Formula	Symmetry	System	Theory	Remark	log₁₀(N_vac/N_host) for a trapped I fraction of 0.5 at T = 100 °C	log₁₀(N_vac/N_host) for a trapped I fraction of 0.5 at T = 400 °C	log₁₀(N_vac/N_host) for a trapped I fraction of 0.5 at T = 800 °C
Ni2Al3	P-3m1	V_Al–I complex, the lowest of the inequivalent Al sites	PBEsol on rescaled r2SCAN geometries	not checked against measurements; the lowest interstitial has a host atom off its site, which may take a high barrier to reach; in the undisturbed crystal it would dissolve less, bind to vacancies much more strongly and perhaps move faster; includes the vacancy's move to another kind of site	-55.5	-30.6	-19.1
TiC (titanium carbide)	Fm-3m	V_C–I complex	r2SCAN+rVV10 on rescaled r2SCAN geometries	not checked against measurements; the small cell strains the interstitial, raising its energy; the small cell strains the trapped impurity, raising its energy	-54.7	-29.8	-18.3
TiAl3 (titanium trialuminide)	I4/mmm	V_Al–I complex, the lowest of the inequivalent Al sites	RPBE on rescaled r2SCAN geometries	not checked against measurements; the lowest interstitial has a host atom off its site, which may take a high barrier to reach; a lower, broken-up form of the interstitial isn't counted; includes the vacancy's move to another kind of site	-68.0	-37.8	-23.8
IrAl	Pm-3m	V_Ir–I complex	r2SCAN+rVV10 on rescaled r2SCAN geometries	not checked against measurements; the real crystal is probably full of vacancies, unlike this ideal one; the small cell strains the interstitial, raising its energy	-88.0	-48.7	-30.5